{"formula": "Lu₂Cu₂SrPbS₆", "sg": "#38", "case": "+1.5% uniaxial deformation along [100], cell otherwise fixed", "xc": "r2SCAN", "remark": "doubtful", "hole mass (harmonic mean over directions) [m_e]": 1.454}
{"formula": "Rh₈Ni", "sg": "#139", "xc": "r2SCAN", "remark": "doubtful: it includes the strain energy of another functional's geometry", "formation energy [eV/atom]": 0.04}
{"formula": "CuAg₇", "sg": "#225", "xc": "MACE-MPA-0 (machine-learned potential)", "remark": "without LO-TO splitting", "highest zone-center phonon [cm-1]": 165}
{"formula": "C₁₀H₆O₂", "sg": "#2", "xc": "r2SCAN+D3(BJ)+SOC", "remark": "doubtful", "electron effective mass [m_e]": 2.27}
{"formula": "PbZn₂O₃", "sg": "#71", "xc": "PBEsol", "remark": "doubtful", "hole mass (harmonic mean over directions) [m_e]": 0.896}
{"formula": "BaAg₂SiS₃Se", "sg": "#35", "xc": "r2SCAN", "hole mass (harmonic mean over directions) [m_e]": 0.510}
{"formula": "Sr₄CrFeO₆", "sg": "#12", "case": "[001] axis strained uniaxially by +0.8%", "xc": "LDA", "largest spin moment on one atom [μB]": 3.305}
{"formula": "La₂Pd₂Ag", "sg": "#65", "case": "-1% equibiaxial strain in (001)", "xc": "r2SCAN", "volume [Å³/atom]": 24.3}